monoclinic hafnium(IV) oxide, H–Sr complex ($\mathrm{H_{i}}$–$\mathrm{Sr_{Hf}}$), charge -1, atom: Sr with 7 O at 2.27 to 2.46 Å and 1 H at 2.76 Å, part of the defect by r²SCAN ΔSCF (remark: such values missed their lab check, which had only other elements) → Sr 3d binding energy minus that of strontium substituting for hafnium in charge state -2 0.41 eV, Sr 3d initial-state CLS vs. Sr_Hf (q = -2) 0.38 eV, final-state relaxation contribution to the Sr 3d BE shift (reference: Sr on the Hf sublattice at charge -2) 0.03 eV
amorphous mixed oxide of indium, gallium and zinc in the atomic proportions 2:1:2, H atom (neighbours Zn at 1.63 Å (which has 3 O), In at 1.88 Å (5 O); nearest O at 2.56 and 2.63 Å) at an O vacancy holding one H (charge +1; as H on metal; the missing O was bonded to 3 In and 1 Zn; nearest metals In at 1.8 Å, Zn at 2.0 Å, In at 2.2 Å, Ga at 3.5 Å and Zn at 3.7 Å) by HSE06 on r²SCAN geometries (remark: such values missed their lab check, which had only other elements; a learned potential made the glass; includes a lasting rearrangement of the glass) → ²H NMR quadrupolar coupling parameter C_Q 0.084 MHz, asymmetry η$_{Q}$ of the quadrupole coupling tensor 0.23
cation–anion codoped Pca2₁ Hf$_{0.5}$Zr$_{0.5}$O$_{2}$ (Al on 3.12% of cation sites, H on 1.56% of anion sites), stress-free, one quasi-random Zr16Hf15AlO63H cell, uniform polarization reversal with the polar and spacer layers swapping roles by DFT (r2SCAN) (remark: the same calculation in r2SCAN+rVV10 missed its lab check; another path to the same state is lower; real films switch at far lower fields) → intrinsic coercive field from the maximum slope of the switching path, forward 14.1 MV/cm, backward intrinsic coercive field (maximum-slope estimate from the switching path) 11.7 MV/cm
Co substituting for Sc at the coincidence interface of Al3Sc(111) with Ru(0001), substituting on the most open Sc site, one solute atom per 0.87 nm², matched at 3:13 surface cells, rotated by 16.1°, Ru strained by 2.7% and 2.7% by DFT (r2SCAN) (remark: not checked against measurements; an idealized interface, with no sites tried inside the Ru) → E$_{seg}$ vs. substitutional solute in bulk Al$_{3}$Sc (E$_{seg}$ < 0: segregation favored) -0.30 eV
AlN (aluminium nitride) [P6$_{3}$mc], O interstitial at the perfect 1/3⟨11-20⟩(0001) screw dislocation, Burgers vector 1/3⟨11-20⟩, line along ⟨11-20⟩, core structure: shuffle set, in the middle of a six-membered ring, one defect per 12.4 Å of line by HSE06 on r²SCAN geometries (remark: the same calculation in r2SCAN missed its lab check in Si; the core shifts or is rebuilt, so it depends on the defects' spacing) → binding energy to the dislocation (positive = attractive) at a Fermi level 0.27 eV above the VBM 2.54 eV, binding energy to the dislocation (positive = attractive) at a Fermi level 5.28 eV above the VBM 1.45 eV
interfacial In in the Mo(110)/Ta-TaN(0001) coincidence interface (Ta-terminated TaN, WC structure type), one solute atom per 1.05 nm², matched at 15:14 surface cells, rotated by 0.4°, TaN strained by 1.4% and -0.7% by DFT-PBEsol (remark: the same calculation in r2SCAN missed its lab check; an idealized interface, with no sites tried inside the TaN) → effect of solute on work of separation, per solute atom, Rice-Wang (positive = cohesion-enhancing, negative = embrittling), TaN-side fracture surface carrying the solute -1.20 eV
Ge(100)-(2×1):H,OH with one of each on every dimer and all OH along the same edge of the row, Hf atom (in C11H24HfN3; bonded to 3 N and 5 C, and to O of the surface) of reacted HfCp(NMe2)3 (turned into C11H24HfN3 (with H from the slab, on O)), coverage 0.78 per nm² by PBEsol ΔSCF on r²SCAN+rVV10 geometries (remark: not checked against measurements; other products may be lower; less sure for a transition metal in a compound) → Hf 4f7/2 XPS chemical shift relative to hafnium bonded to 3 N and 5 C in gaseous cyclopentadienyl tris(dimethylamino)hafnium -0.32 eV
amorphous In-Ga-Zn oxide (In:Ga:Zn = 3:1:1), O atom (bonded to 3 In and 1 Zn; 3.84 Å from the defect) at an O vacancy holding one H (charge +1; as H on metal; the missing O was bonded to 2 In and 2 Zn; nearest metals Zn at 1.9 Å, Zn at 1.9 Å, In at 2.1 Å, In at 2.5 Å and Zn at 3.7 Å) by LAK on r²SCAN geometries (remark: such values missed their lab check; a learned potential made the glass) → C_Q(¹⁷O) -1.37 MHz
reconstructed a-Al$_{2}$O$_{3}$ surface with OH, further modified with 0.9 HF per nm², recoil ejection of AlF(OH) from the surface, kick along the outward normal to the group AlF(OH) as a whole, which has 2 Al-O bonds to the surface and whose Al lies 2.05 Å below the highest atom, 1.11 nm² cell at 0 K, one trajectory after a recoil of 16.22 eV by r²SCAN molecular dynamics (remark: a learned potential made the glass) → Δz(AlF(OH), t = 68.78 fs) 3.51 Å, Δz(AlF(OH), t = 85.72 fs) 4.03 Å, Δz(AlF(OH), t = 103.72 fs) 4.51 Å
a-InZnO (In:Zn = 1:5), Zn atom (bonded to 4 O; 2.35 Å from the defect) (the lower in coupling of 2 such) at interstitial H (charge -1; as a hydroxyl; nearest metals Zn at 2.3 Å, Zn at 2.3 Å, Zn at 2.6 Å, In at 2.6 Å and In at 2.6 Å) by HSE06 on r²SCAN geometries (remark: such values missed their lab check; a learned potential made the glass; metals trap two of the electrons, and in HSE06 such forms are almost never as stable as charge +1) → C_Q(⁶⁷Zn) -30.9 MHz
a-InZnO (In:Zn = 5:1), Zn atom (bonded to 4 O; to 5 O without the defect; 2.84 Å from the defect) at interstitial H (charge +1; as a hydroxyl; nearest metals In at 2.6 Å, In at 2.6 Å, In at 2.6 Å, In at 2.8 Å and Zn at 2.8 Å) by HSE06 on r²SCAN geometries (remark: such values missed their lab check; a learned potential made the glass; includes a lasting rearrangement of the glass) → C_Q(⁶⁷Zn) -23.0 MHz
a single Nb adatom on bare β-Si3N4(0001), unreacted with the surface by rev-vdW-DF2 (remark: the same calculation in r2SCAN+rVV10 missed its lab check; rests on an intact structure that is metastable against reacting with the surface; the program warned about an electronic state; the surface is metastable, as it has a lower form) → adsorption energy relative to the isolated gas-phase atom (positive = exothermic) 7.42 eV
carbon substituting for silicon with added hydrogen close to the interface between Si$_{3}$N$_{4}$ and Si(001), 3.8 Å into the Si from interface 1 by HISS (remark: one site in one model; not checked against measurements) → energy required to remove the H atom to a free neutral atom at fixed defect charge 0 2.20 eV, hydrogen binding energy referenced to the free atom for a Fermi level at the silicon valence band edge (positive when bound) 3.67 eV, binding energy E$_{b}$ with respect to a free H atom (E$_{F}$ at Si mid-gap, E$_{b}$ > 0 if bound) 2.97 eV, H detachment energy to a free atom (electron chemical potential at the Si conduction band bottom, positive if bound) 2.26 eV
gas-phase ligand exchange Ru(Et)Cp(CO)2 + TiCl$_{4}$ = RuClCp(CO)2 + Ti(C$_{2}$H$_{5}$)Cl$_{3}$ by ωB97X-D3(BJ) → d(Ru–Cl) of the new bond in the first product 2.37 Å, MBO of the newly formed Ru–Cl bond in product 1 0.89, Hirshfeld charge q(Ru) in the first product 0.33 e, newly formed Ti–C bond distance in product 2 2.01 Å, Mayer's bond order for the new titanium-carbon bond in the second-listed product 1.14, Ti Hirshfeld charge (product 2) 0.44 e
amorphous mixed oxide of indium, gallium and zinc in the atomic proportions 1:3:2, O atom (neighbours Ga at 1.82 Å (which has 4 O), Zn at 1.87 Å (3 O), Zn at 1.90 Å (4 O); 2.38 Å from the defect) at an O vacancy holding two H (charge 0; as two H on metals; the missing O was bonded to 1 Ga and 3 Zn; nearest metals Zn at 1.7 Å, Zn at 2.0 Å, Ga at 2.3 Å, Zn at 2.9 Å and Ga at 3.2 Å) by DFT (r2SCAN) (remark: not checked against measurements; a learned potential made the glass; with the core hole its sign may differ) → initial-state contribution to the O 1s binding energy shift from the average over O atoms in the defect-free film -1.12 eV, O 1s binding energy shift in the initial-state approximation, relative to the same atom without the defect -1.37 eV
gaseous carbon tetrachloride (CCl4), Cl atom (bonded to C; one of 4 alike), isolated molecule by CCSD(T) with a fixed core hole on r²SCAN+rVV10 geometries → Cl 2p3/2 binding energy minus that of Cl bonded to H in gaseous HCl -0.36 eV